First-principles data

| formula | symmetry | theory | result |
|---|---|---|---|
| Er2Co3Ge5 | C2/c, #15 | DFT (r2SCAN) | stiffness coefficient c44 80.5 GPa; stiffness coefficient c55 62.4 GPa; stiffness coefficient c66 84.5 GPa; stiffness coefficient c15 14.8 GPa; stiffness coefficient c25 0.3 GPa; stiffness coefficient c35 -0.5 GPa |
| Ta6Cr5Al | Immm, #71 | DFT (r2SCAN) | stiffness coefficient c44 62.4 GPa; stiffness coefficient c55 99.1 GPa; stiffness coefficient c66 62.2 GPa |
| PaO(AsO4) | C2/c, #15 | DFT (r2SCAN) | stiffness coefficient c46 2.9 GPa |
| α-Na3AlH6 | - | DFT (r2SCAN) | stiffness coefficient c11 62.8 GPa; stiffness coefficient c12 19.1 GPa; stiffness coefficient c13 19.0 GPa; stiffness coefficient c22 63.2 GPa; stiffness coefficient c23 18.5 GPa; stiffness coefficient c33 59.5 GPa |